DFT results

the reaction Co(Me-amd)2(g) + 7 CH3CH2OH(g) → Co(s) + 7 CH3CHO(g) + 2 N2(g) + 8 CH4(g) (Me-amd: N,N'-dimethylacetamidinate) was studied in r2SCAN+rVV10//rev-vdW-DF2 (remark: this method missed its lab check, putting depositions too far uphill), where its reaction energy (electronic) equals -0.66 eV, its free energy change of the reaction at 200 °C, 1 bar of each gas equals -7.91 eV, its free energy change of the reaction at 300 °C, 1 bar of each gas equals -9.17 eV and its free energy change of the reaction at 400 °C, 1 bar of each gas equals -10.41 eV.
Within r2SCAN+rVV10//rev-vdW-DF2, formation of solid TiSi2 from gaseous Ti(CH3CH(CH3)O)4 and 4 SiH2I2 with 2 SiI4, 4 CH3C(CH3)O and 6 H2 as gaseous by-products (remark: this method missed its lab check, putting depositions too far uphill) is found to have a reaction energy (electronic) of 5.92 eV, a free energy change of the reaction at 200 °C, 1 bar of each gas of 0.76 eV, a free energy change of the reaction at 300 °C, 1 bar of each gas of -0.15 eV and a free energy change of the reaction at 400 °C, 1 bar of each gas of -1.06 eV.
Within RPBE//rev-vdW-DF2, the reaction Co(iPr-amd)2(g) + 2 SiH3Cl(g) → CoSi2(s) + 4 CH3CCH(g) + 2 CH3CN(g) + 8 H2(g) + N2(g) + 2 HCl(g) (iPr-amd: N,N'-diisopropylacetamidinate) (remark: this method missed its lab check, putting depositions too far uphill) is found to have a reaction energy (electronic) of 10.13 eV, a free energy change of the reaction at 200 °C, 1 bar of each gas of -1.54 eV, a free energy change of the reaction at 300 °C, 1 bar of each gas of -3.55 eV and a free energy change of the reaction at 400 °C, 1 bar of each gas of -5.57 eV.
Within optB88-vdW//rev-vdW-DF2, deposition of solid W from gaseous W(C6H6)2 and O2 by W(C6H6)2 + 6 O2 → W + 12 CO + 6 H2, with all other species gaseous (remark: this method missed its lab check, putting depositions too far uphill) is found to have a reaction energy (electronic) of -12.20 eV, a free energy change of the reaction at 200 °C, 1 bar of each gas of -21.71 eV, a free energy change of the reaction at 300 °C, 1 bar of each gas of -23.36 eV and a free energy change of the reaction at 400 °C, 1 bar of each gas of -25.02 eV.
Within RPBE//rev-vdW-DF2, the deposition of Ti5Si3(s) from 5 Ti(N(CH3)2)4(g) and 9 SiH2I2(g) with release of 6 SiHI3(g), 20 CH3NCH2(g) and 16 H2(g) (remark: this method missed its lab check, putting depositions too far uphill) is found to have a reaction energy (electronic) of 21.89 eV, a free energy change of the reaction at 200 °C, 1 bar of each gas of 0.41 eV, a free energy change of the reaction at 300 °C, 1 bar of each gas of -3.33 eV and a free energy change of the reaction at 400 °C, 1 bar of each gas of -7.11 eV.